Computed values

| compound | space group | case | theory | result |
|---|---|---|---|---|
| PtSnZr2Se8 | - | sheet, -1.6% uniaxial strain along a shortest lattice vector | GFN1-xTB (tight binding) | energy relative to the unstrained structure 1.308 meV per atom; uniaxial stress (tension positive) -0.605 N/m |
| CuRb5Se3 | P-62m, no. 189 | +1% biaxial strain in the (11-20) plane | r²SCAN | energy relative to the unstrained structure 0.423 meV per atom; average in-plane normal stress (+ tensile, − compressive) 0.167 GPa |
| Al3YTe4 | I422, no. 97 | - | GGA-PBE | cell volume per atom 26.8 A^3/atom |
| Hf3ZrO8 | P-4m2 | +0.75% biaxial strain in the (100) plane | PBE0@PBE | calculated bandgap 7.11 eV |
| SnGeSeTe | R3m, no. 160 | - | GGA-PBEsol | a-axis lattice constant 4.182 Å; unit cell dimension c 20.87 Å; theoretical density 6.270 g/cm^3; nearest-neighbor distance averaged over all atoms 2.858 Å |
| AlGa2ScO6 | R3, no. 146 | +3% shear strain between [0001] and [11-20] | SevenNet-l3i5 (machine-learned potential) | energy relative to the unstrained structure 2.174 meV per atom; shear stress 2.266 GPa |
| TiZrBa2O6 | Imm2, no. 44 | on the lattice of Pb2ZrTiO6 | r²SCAN | calculated minimum direct band gap 2.743 eV |
| marcasite iron ditelluride | Pnnm, no. 58 | +2% uniaxial strain along [010] | GGA-PBE | lowest ω_opt(Γ) (< 0 if imaginary) 109.3 cm^-1 |